| Formula | Case | Theory | Remark | Result |
|---|---|---|---|---|
| Si(111), with one Cl on each top Si atom | C atom (in C4H10AlO; bonded to H, O and 2 C) of reacted AlMe2(OiPr) (split into C4H10AlClO (with Cl from the slab, with no bond to the surface) and CH3 (on Si)), coverage 0.87 per nm² | r2SCAN ΔSCF on r2SCAN+rVV10 geometries | not checked against measurements; other products may be lower | C 1s core-level shift with respect to C bound to H, O and 2 C in gas-phase dimethylaluminum isopropoxide -0.72 eV; initial-state part of the C 1s shift (relative to C bonded to H, O and 2 C in gaseous AlMe2(OiPr)) 0.38 eV; C 1s CLS, final-state (screening) term, relative to C bonded to H, O and 2 C in gaseous AlMe2(OiPr) -1.10 eV |
| silanol-terminated SiO2 (α-cristobalite, (101) face) with 4.9 single ≡Si–OH sites per nm² | C atom (in a molecule with no bond to the surface; bonded to 3 C and Ir) of intact adsorbed (1,3-cyclohexadiene)(methylcyclopentadienyl)iridium, surface coverage 0.61 nm⁻² | r2SCAN ΔSCF on r2SCAN+rVV10 geometries | not checked against measurements | core-level C 1s binding-energy shift (relative to C bonded to 3 C and Ir in gaseous Ir(MeCp)(chd)) -0.07 eV; initial-state part of the C 1s shift (relative to C bonded to 3 C and Ir in gaseous Ir(MeCp)(chd)) 0.50 eV; final-state (screening) part of the C 1s shift (relative to C bonded to 3 C and Ir in gaseous Ir(MeCp)(chd)) -0.57 eV |
| hydroxylated m-HfO2(-111) with terminal and bridging OH coverages of 2.3 and 2.3 nm⁻² | C atom (in C5H12CuSi; bonded to 3 H and Si; one of 3 alike) of the adsorbed product of the step O-H* + Cu(hfac)(vtms) → O-Cu(vtms)* + Hhfac (vtms = vinyltrimethylsilane), surface coverage 0.76 nm⁻² | HSE06 ΔSCF on r2SCAN+rVV10 geometries | not checked against measurements; the product may have lower forms | core-level C 1s binding-energy shift (relative to C bonded to 3 H and Si in gaseous Cu(hfac)(vtms)) -0.40 eV |
| hydroxylated α-Al2O3(0001) surface with 15.3 bridging OH groups per nm² | C atom (in C2H5Ga; bonded to 3 H and C) of the adsorbed product of the step O-H* + O-GaEt2* → (O)2GaEt* + C2H6 (earlier: GaEt3 binds at O-H and loses Et as C2H6), surface coverage 0.73 nm⁻² | r2SCAN ΔSCF on r2SCAN+rVV10 geometries | not checked against measurements; the product may have lower forms | C 1s XPS chemical shift vs. C bonded to 3 H and one C in gaseous TEGa -0.86 eV; initial-state part of the C 1s shift (relative to C bonded to 3 H and C in gaseous GaEt3) -0.10 eV; screening contribution to the C 1s CLS vs. C bonded to 3 H and C in gas-phase triethylgallium -0.76 eV |